Calculated properties

bare hexagonal La2O3(0001), reaction La* + Al(CH3)3(g) → [1 Al in La's place]* + La(CH3)3(g) at a top La atom (originally bonded to 6 O), 1.20 nm² cell; HSE06-D3(BJ)//r²SCAN+rVV10 (remark: not checked against measurements); calculated reaction energy of the conversion reaction: 4.28 eV